1. As₃Ir₄SbSe₄ in No. 146: DFT (r2SCAN) static dielectric constant ε0 19.4
2. Al₂CS in No. 122: DFT (r2SCAN) GH 75.23 GPa, Hill-averaged Young's modulus 187.2 GPa, elastic stiffness c11 187.4 GPa, elastic stiffness c12 85.66 GPa, elastic stiffness c13 91.52 GPa